First-principles data

compound; system; functional; remark; result
bare AlN(10-10); "surface Al atom (bonded to 3 N, and to C of the adsorbate; level with the adsorbate-free surface's top heavy atom) beside intact adsorbed GaEt3, coverage 1.08 per nm²"; r2SCAN ΔSCF on r2SCAN+rVV10 geometries; "its lab check passed, but had no case like this; its calibration, in a metal, may not carry over; at best metastable, as a reacted form is lower"; Al 2p3/2 binding energy (referenced to the vacuum level of the adsorbate-free surface, calibrated to one measured line) 78.12 eV
bare amorphous Al2O3 substrate; "surface Al atom (bonded to 5 O; 2.4 Å below the adsorbate-free surface's top heavy atom) beside intact adsorbed AlCl3, adsorbate coverage of 0.90 per nm²"; r2SCAN ΔSCF on r2SCAN+rVV10 geometries; "its lab check passed, but had no case like this; one small patch, and a learned potential made the glass; partly dissociated, with a bond stretched by over 18%; its calibration, in a metal, may not carry over; a bond of the surface opens"; Al 2p3/2 binding energy (referenced to the vacuum level of the adsorbate-free surface, calibrated to one measured line) 80.48 eV
bare W(110); "Al atom (in CH3Al; bonded to C, and to 4 W of the surface) of the adsorbed product of the step AlMe2* → AlMe* + Me* (earlier: AlMe3 monomer dissociates at its bond to Me), coverage 0.88 per nm²"; RPBE ΔSCF on r2SCAN+rVV10 geometries; "its lab check passed, but had no case like this; its calibration, in a metal, may not carry over; the product may have lower forms"; BE(Al 2p3/2) relative to the Fermi edge with single-line experimental calibration 71.91 eV
TiO2(101) (anatase, clean surface); Al atom (bonded to 2 C and Cl, and to O of the surface) of intact adsorbed AlMe2Cl, adsorbate coverage of 0.86 per nm²; HSE06 ΔSCF on r2SCAN+rVV10 geometries; "its lab check passed, but had no case like this; its calibration, in a metal, may not carry over"; Al 2p3/2 binding energy (referenced to the vacuum level of the adsorbate-free surface, calibrated to one measured line) 78.35 eV